Simulation summary

Calculations on Ca4P2O (I4/mmm) with r2SCAN+rVV10 yield a compression modulus of 68 GPa. Calculations on CuNpO4 (P21/c) with DFT (r2SCAN) yield a compression modulus of 118 GPa. With r2SCAN+rVV10, we obtain for CsCl-type TlBr (Pm-3m) a compression modulus of 28 GPa. As measured, it has a bulk modulus of 22.3 GPa (single crystal, 298 K, from single-crystal elastic constants). Calculations on LiPaCu2P2 (P-3m1) with DFT (r2SCAN) yield a compression modulus of 81 GPa. Calculations on CdPo (F-43m) with r2SCAN+rVV10 yield a compression modulus of 37 GPa. With r2SCAN+rVV10, we obtain for TlAuS2 (P4/mbm) a compression modulus of 37 GPa. Calculations on NaYSe2 (R-3m) with DFT (r2SCAN) yield a compression modulus of 42 GPa. With DFT-PBE, we obtain for Ir5Pt4Pb (P4/mmm) a compression modulus of 233 GPa. Calculations on CaTaB4 (P6/mmm) with DFT-PBE yield a compression modulus of 191 GPa. With DFT (r2SCAN), we obtain for WCoGa8 (Pm-3m) a compression modulus of 106 GPa. With DFT (r2SCAN), we obtain for BiTiS2 (P63/mmc) a compression modulus of 74 GPa. With DFT (r2SCAN), we obtain for CrB-type YbSi a compression modulus of 68 GPa. Calculations on Ni3Sn4 (C2/m) with DFT (r2SCAN) yield a compression modulus of 113 GPa. Calculations on Zn4TlAs3 (P4/mmm) with r2SCAN+rVV10 yield a compression modulus of 47 GPa. With DFT (r2SCAN), we obtain for cubic FeS2 (nonmagnetic calculation) a compression modulus of 156 GPa. When FeS2 (pyrite, Pa-3) is measured, the bulk modulus is 148 GPa (298 K, Drickamer press XRD compression). With DFT-PBE, we obtain for LaIrSi (P213) a compression modulus of 111 GPa. With r2SCAN+rVV10, we obtain for Al3SbO6 (P-3) a compression modulus of 73 GPa. Calculations on SrPd2Zn2 (I4/mmm) with r2SCAN+rVV10 yield a compression modulus of 83 GPa. Calculations on MoCrB4 (R-3m) with DFT (r2SCAN) yield a compression modulus of 277 GPa. With DFT (r2SCAN), we obtain for cubic NiSe2 (nonmagnetic calculation) a compression modulus of 78 GPa. With r2SCAN+rVV10, we obtain for Cs2RbScBr6 (Fm-3m) a compression modulus of 18 GPa. With r2SCAN+rVV10, we obtain for MoHg2P2S2 (P3m1) a compression modulus of 42 GPa. With DFT (r2SCAN), we obtain for TaNbCo (Fmmm) a compression modulus of 223 GPa. Calculations on Y2Ni2Pb (P4/mbm) with DFT (r2SCAN) yield a compression modulus of 85 GPa.